{"compound": "indium gallium oxide (amorphous, 1 In per 5 Ga)", "system": "Ga atom (bonded to 4 O; 3.25 Å from the defect) at an O vacancy holding two H (charge 0; as two H on metals; the missing O was bonded to 3 Ga; nearest metals Ga at 1.9 Å, Ga at 1.9 Å, Ga at 2.1 Å, Ga at 3.1 Å and Ga at 3.6 Å)", "method": "r²SCAN", "remark": "not checked against measurements; a learned potential made the glass; with the core hole its sign may differ", "ΔEB(Ga 1s, initial state) with respect to the pristine-film Ga average [eV]": -0.21, "initial-state Ga 1s core-level shift (CLS) from the same atom's binding energy in the pristine structure [eV]": 0.04}
{"compound": "indium gallium oxide (amorphous, 1 In per 2 Ga)", "system": "O vacancy holding one H (charge 0; as H on metal; the missing O was bonded to 2 In and 2 Ga; nearest metals Ga at 1.8 Å, In at 2.0 Å, In at 2.3 Å, Ga at 2.5 Å and Ga at 3.7 Å)", "method": "HSE06", "remark": "not checked against measurements; a learned potential made the glass; it may ionize in a larger cell", "energy of charge state q minus the mean energy of states q−1 and q+1 (q is never stable when positive) [eV]": 0.88}
{"compound": "SiO₂(101) (α-cristobalite, 4.9 single silanols/nm²)", "system": "band of the O-H stretch of weakly hydrogen-bonded OH bonded to Hf and Si (one mode per cell) at the reacting site after the step O-HfBr3* + H2S → O-HfBr2(SH)* + HBr (earlier: HfBr4 binds at O-H and loses Br as HBr), in-plane cell area of 1.6 nm²", "method": "r2SCAN+rVV10", "remark": "not checked against measurements; the product may have lower forms", "IR intensity per cell with the field normal to the surface [km/mol]": 0.2}
{"compound": "free-standing rock-salt (Fm-3m) ZnO(100) slab with 8 cation layers", "system": "cell: 2×2, cell area: 36 Å², HF uptake: 2 per face per cell", "method": "PBEsol on r2SCAN+rVV10 geometries", "remark": "not checked against measurements; sensitive to the arrangement of H", "absolute value of the vacuum-level discontinuity across the film [eV]": 0.01}
{"compound": "reactant adduct in the vapor-phase protolysis step ScCl₃ + HBr → ScBrCl₂ + HCl", "system": "singlet state", "method": "ωB97M-V//ωB97X-D3(BJ)", "remark": "not checked against measurements", "relative enthalpy at 298 K (vs. separated reactants) [kJ/mol]": -55.4}
{"compound": "indium zinc oxide (amorphous, 1 In per 5 Zn)", "system": "Zn atom (bonded to 4 O; to 5 O without the defect; 3.19 Å from the defect) at an O vacancy (charge 0; the missing O was bonded to 1 In and 3 Zn; nearest metals Zn at 1.7 Å, In at 1.8 Å, Zn at 2.1 Å, Zn at 2.2 Å and Zn at 3.2 Å)", "method": "r²SCAN", "remark": "not checked against measurements; a learned potential made the glass; includes a lasting rearrangement of the glass; with the core hole its sign may differ", "ΔEB(Zn 1s, initial state) with respect to the pristine-film Zn average [eV]": 0.71, "initial-state Zn 1s core-level shift (CLS) from the same atom's binding energy in the pristine structure [eV]": 0.74}
{"compound": "ferroelectric orthorhombic HfO₂", "system": "substitutional La impurity at the Hf site paired with a substitutional La impurity at the Hf site, charge -1, spin 1/2, about C1 symmetry, nucleus: La with 8 O at 2.21 to 3.02 Å, part of the defect, 4.72 Å from the atom with the most spin", "method": "r2SCAN on HSE06 geometries", "remark": "this charge is never the stable one; the defect's images may have set the spin's place; the electron may be partly the host's own", "spin density integrated over the atom's Voronoi cell [electrons]": 0.010}
{"compound": "rutile GeO₂", "system": "substitutional Si impurity at the Ge site paired with a substitutional As impurity at the Ge site, charge 0, spin 1/2, about C2v symmetry, nucleus: O with 2 Ge at 1.87 to 1.90 Å and 1 As at 1.95 Å, 1.95 Å from the atom with the most spin, mean of 2 alike", "method": "PBEsol on HSE06 geometries", "remark": "this charge is never the stable one", "a_iso(¹⁷O) [MHz]": -88.7, "¹⁷O anisotropic HFCC A_aniso (A∥ = A_iso + 2A_aniso) [MHz]": -12.7, "¹⁷O quadrupole coupling constant [MHz]": 8.23, "spin density integrated over the atom's Voronoi cell [electrons]": 0.083}
{"compound": "reaction IrCp(CO)2* → Ir(CO)2* + (Cp)* on Ir(111) precovered with 5.0 O per nm²", "system": "in-plane cell area 1.61 nm²", "method": "r2SCAN+rVV10//rev-vdW-DF2", "remark": "the same calculation in rev-vdW-DF2 missed its lab check on clean surfaces' barriers; DFT didn't follow the whole path", "transition-state energy relative to the gas-phase reactant [eV]": -3.04, "ETS(covered) − ETS(clean), both relative to the gas phase [eV]": 0.64}
{"compound": "gallium zinc oxide (amorphous, 2 Ga per 1 Zn)", "system": "O atom (bonded to 2 Ga and 1 Zn; 3.90 Å from the defect) at interstitial H (charge -1; as a hydroxyl; nearest metals Ga at 2.4 Å, Ga at 2.4 Å, Ga at 2.6 Å, Ga at 2.9 Å and Ga at 3.0 Å)", "method": "r²SCAN", "remark": "not checked against measurements; a learned potential made the glass; metals trap two of the electrons; includes a lasting rearrangement of the glass; without the cell's charged background, about 0.2 eV higher per unit of positive charge; with the core hole its sign may differ", "ΔEB(O 1s, initial state) with respect to the pristine-film O average [eV]": -0.16, "initial-state O 1s core-level shift (CLS) from the same atom's binding energy in the pristine structure [eV]": 0.05}
{"compound": "Si₀.₅Ge₀.₅(100)-(2×1) with one H on each dimer atom, then O added at 13.1 per nm²", "system": "recoil ejection of Si(OH)2 from the surface, 12.34 eV center-of-mass recoil of Si(OH)₂ along the outward normal, with its Si atom 1.80 Å below the highest atom and 2 Si-O bonds to the substrate, cell area 1.22 nm², T = 0 K, one trajectory", "method": "r2SCAN molecular dynamics", "ejection angle from the surface normal as the SiO(OH)₂ clears the surface [deg]": 30, "lateral kinetic energy of SiO(OH)₂ as it clears the surface [eV]": 0.17, "ro-vibrational KE of SiO(OH)₂ upon detachment from the surface [eV]": 1.90, "slab kinetic energy as SiO(OH)₂ clears the surface [eV]": 1.33, "largest substrate-atom displacement u_max at the instant the emitted SiO(OH)₂ gets clear [Å]": 0.99}
{"compound": "c-Si", "system": "Cr interstitial paired with substitutional Zn, charge -1, spin 5/2, about C3v symmetry, nucleus: Cr with 1 Zn at 2.48 Å and 9 Si at 2.51 to 2.78 Å, part of the defect and with the most spin", "method": "DD-PBE0 on HSE06 geometries", "remark": "not checked against measurements", "⁵³Cr quadrupolar coupling constant CQ [MHz]": 5.01}
{"compound": "reaction Ru(chd)(CO)3* → Ru(chd)(CO)2* + CO* on Ru(10-15) precovered with 1.2 chd per nm²", "system": "1.69 nm² cell, chd: 1,3-cyclohexadiene", "method": "rev-vdW-DF2", "length of the breaking Ru-C bond in the transition state [Å]": 2.48, "ν‡ (magnitude of the imaginary frequency, fixed slab) [cm-1]": 171, "net QTAIM charge on the adsorbate in the transition state [e]": -1.73, "zero-point vibrational energy correction to the forward reaction barrier [eV]": 0.03}
{"compound": "hexagonal Os", "space_group": "P6₃/mmc", "system": "Y solute atom at an Os lattice site near the I2 SF on (0001)", "method": "r²SCAN", "Q_Bader(Y), site nearest the fault plane [e]": 1.56, "distance between yttrium and its closest atom, for Y on the site nearest the fault plane [Å]": 2.82, "Bader charge of Y far from the fault [e]": 1.51, "Y nearest-neighbour distance far from the fault plane [Å]": 2.773, "ΔV_rel at a site remote from the fault plane [Å3]": 8.8}
{"compound": "SrTiO₃ (amorphous)", "system": "reaction Sr-O + NH3 → Sr-NH2 + H-O of one molecule with one Sr-O bond, at one 2.79 Å bond picked as typical, with the attacked Sr bonded to 8 O, and the leaving O to 3 Ti and 2 Sr at angles of 75°, 83°, 88° and 161° to the bond", "method": "r2SCAN+rVV10", "remark": "this method missed its lab check on reaction energies; a learned potential made the glass; other bonds change too; the search is unsure in glasses with a metal; the attacked bond doesn't fully break", "reaction energy ΔE referenced to the isolated molecule and the bare glass, negative if favorable [eV]": 1.22}
{"compound": "hydroxyl-covered (0001) face of alpha-Al₂O₃ with 15.3 bridged OH groups/nm²", "system": "band of the C-C stretch of CH bonded to two C and Hf (mixed with the bend of CH bonded to two C and Hf; C-C stretch of CH3 bonded to C; the 4th highest in wavenumber of 4 such; one mode per cell) at the reacting site after the step O-H* + Hf(MeCp)2Me(OMe) → O-Hf(MeCp)2(OMe)* + CH4, in-plane cell area of 1.4 nm²", "method": "rev-vdW-DF2", "remark": "the product may have lower forms", "average interatomic distance in the bonds that stretch [Å]": 1.419}
{"compound": "hydroxylated hexagonal La2O3(0001), with 10.0 OH per nm²", "system": "surface O atom (bonded to 3 La, and to Hf of the adsorbate; 1.0 Å below the adsorbate-free surface's top heavy atom) beside the adsorbed product of the step O-Hf(C5H5)(NMe2)2* + H2O → O-Hf(C5H5)(NMe2)(OH)* + HNMe2 (earlier: HfCp(NMe2)3 binds at O-H and loses NMe2 as HNMe2), coverage 0.83 per nm²", "method": "r2SCAN ΔSCF on r2SCAN+rVV10 geometries", "remark": "its lab check passed, but had no case like this; one of several forms of this termination; the surface is metastable, as it has a lower form; the product may have lower forms; a little less sure, as it converged slowly", "binding energy Eb of the oxygen 1s level with respect to the vacuum level of the surface without adsorbates (calibrated to one measured line) [eV]": 532.62}
{"compound": "RuCp2 adsorbed on Al-terminated RuAl(100) precovered with 6.2 CH3 per nm²", "system": "in-plane cell area 1.61 nm²", "method": "RPBE//rev-vdW-DF2", "remark": "the same calculation in rev-vdW-DF2 missed its lab check on clean surfaces", "energy of adsorption (negative = exothermic) [eV]": 1.02, "change in adsorbate binding energy from the clean surface (positive = weakened, negative = strengthened) [eV]": 0.86}
{"compound": "cubic Al₈SbAs₇", "space_group": "F4̄3m", "system": "substitutional Co impurity at the Al site, ordered-alloy host, Wyckoff position 16e, coordinated by 3 As and 1 Sb (mean bond length 2.49 Å)", "method": "HSE06", "remark": "a further charge may be stable; this method missed its lab check", "highest stable defect charge state [e]": 0.00, "lowest stable defect charge state [e]": -1}
{"compound": "(111)-oriented diamond with hydrogen termination (one H per topmost C)", "system": "band of the C-H stretch of CH bonded to three C (5 modes per cell) at the reacting site before the step C-H* + Hf(NMe2)4 → C-Hf(NMe2)3* + HNMe2, in-plane cell area of 0.9 nm²", "method": "PBEsol", "intensity-weighted band center in the harmonic approximation [cm-1]": 2866}
{"compound": "Al2O3 on Al0.25Ga0.75N(0001)", "system": "Ga atom (bonded to 3 N at 1.87 to 1.89 Å and 1 H at 1.91 Å; bonded to the added H; 3.5 Å into the Al0.25Ga0.75N from the interface at the N face (000-1) of Al0.25Ga0.75N) at interstitial H (charge +1; 5.4 Å into the Al0.25Ga0.75N from the interface at the N face (000-1) of Al0.25Ga0.75N) in a stack", "method": "HSE06", "remark": "one small model of the interface; the glass has partly ordered", "q_Ga (IAO, ground state) [e]": 0.88}
{"compound": "Zr(MeCp)2(CH3) adsorbed on Al-terminated D023-ZrAl3(110)", "method": "RPBE//rev-vdW-DF2", "remark": "the same calculation in rev-vdW-DF2 missed its lab check; some starts fell apart, so it may be short-lived", "formation energy, ΔE_form, using solid Zr, CH₄ gas and H₂ gas as references [eV]": 13.25}
{"compound": "cubic ZrN", "space_group": "Fm3̄m", "system": "tensile axis ∥ [110], all other σij = 0", "method": "r²SCAN", "E_strain at tensile strain ε = 1% [meV per atom]": 1.3, "E_strain at tensile strain ε = 2.5% [meV per atom]": 8.1, "E_strain at tensile strain ε = 5% [meV per atom]": 31.2, "E_strain at tensile strain ε = 7.5% [meV per atom]": 67.4, "E_strain at tensile strain ε = 10% [meV per atom]": 114.9, "E_strain at tensile strain ε = 12.5% [meV per atom]": 171.9}
{"compound": "ligand redistribution Ta(CH₃)₂Br₃(g) + Al(CH₃)₃(g) → Ta(CH₃)₃Br₂(g) + Al(CH₃)₂Br(g)", "method": "ωB97M-V on a saddle from the learned potential OrbMol-v2", "remark": "not checked against measurements; DFT didn't confirm this saddle", "Eel(TS) − Eel(separated reactants) for singlet step 2 of 2 [kJ/mol]": -53.9}